First-principles data

At the DFT (PBE) level, a slab model of the (0001) surface of Al$_3$Ni$_2$ (~10 Å thick) shows a density of states within about 0.2 eV of the Fermi energy of 0.252 states/eV per atom.